First-principles data

| crystal | symmetry | system | functional | remark | result |
|---|---|---|---|---|---|
| Ta₂Mo₂CN₃ | P3m1, no. 156 | neutral tantalum on the molybdenum site (next to 3 C and 3 N), 32-atom supercell, elemental reference states | PBEsol | - | formation enthalpy -0.74 eV |
| Fr₂KAlCl₆ | Fm3̄m, no. 225 | - | mBEEF | - | calculated largest spacing between adjacent energy levels near the Fermi level 5.668 eV; calculated occupied-unoccupied gap 5.668 eV |
| CsKOs₂F₁₂ | R3̄m, no. 166 | - | HSE06 | - | threshold energy for strong absorption (10 per micrometer) 6.124 eV; power reflection coefficient at 589 nm 5.118 %; real part of the complex refractive index at 589 nm 1.585; optical constant k at λ = 589 nm 0.000; real part of the complex refractive index at 193 nm 2.587; optical constant k at λ = 193 nm 0.902 |
| PtAu3In2 | C2/m | (100) surface, 19.0 Å film | HISS | - | WF 4.50 eV |
| YPt₂In | P2₁/m, no. 11 | (010)-oriented surface, thickness t = 8.7 Å | r²SCAN+SOC | - | WF 4.13 eV |
| Sc8P3Te3S | R-3m | neutral P interstitial, 30-atom cell | r²SCAN-L | - | average DOS within approximately ±0.4 eV of the Fermi level 0.493 states/eV per atom |
| MnSnSb₂O₈ | Cmmm, no. 65 | - | r2SCAN | not the ground state | volume 11.9 Å^3/atom |
| MgY₂ScC | P4/mmm, no. 123 | neutral carbon vacancy defect, 30-atom supercell, elemental reference states | HSE06 | doubtful: it includes the strain energy of another functional's geometry | formation enthalpy 1.00 eV |